Computed values

DFT-PBE gives rhombohedral BaTiO3 (-1% uniaxial deformation along [0001]) a lowest optical phonon at the zone centre (negative if imaginary) of 157.5 cm⁻¹, a mean electronic relative permittivity of 5.607, a long-wavelength refractive index (mean over directions) of 2.368 and a birefringence (extraordinary less ordinary index) of -0.143. Measurements on BaTiO3 (phase not stated) find a size of the birefringence of 0.056 (single crystal, at 546 nm, flux-grown, ferroelectric phase). Measurements on unstrained BaTiO3 (P4mm) find an electronic permittivity of 5.76 (approximate, square of visible refractive index 2.4) and a refractive index of 2.4 (average).